Calculated properties

crystal	space group	system	functional	remark	relaxation volume (charge -2, Fermi level at the valence band top) [Å³]	relaxation volume (charge -2, Fermi level at the conduction band bottom) [Å³]	slope of the formation energy with tensile biaxial strain in the (001) plane (charge -2, Fermi level at the valence band top) [meV/%]	slope of the formation energy with tensile strain under uniaxial stress along [100] (charge -2, Fermi level at the valence band top) [meV/%]
rutile SnO2	P42/mnm, no. 136	Zn-for-Sn substitution (ZnSn), global-minimum configuration found for each charge state	r²SCAN	not checked against measurements	2.4	-14.7	-56	-11